Within DFT (r2SCAN), Hf₂NbZn (P4/mmm, No. 123) is found to have a Drude plasma frequency of 4.19 eV, a r.m.s. Fermi speed of 4.49 ×10⁵ m/s, a resistivity–mean free path product (ρλ) of 13.8 ×10⁻¹⁶ Ω m², a lowest free-carrier plasma energy of 3.86 eV, a largest principal value of ωp of 4.77 eV and a resistivity–mean free path product along the best axis of 10.6 ×10⁻¹⁶ Ω m².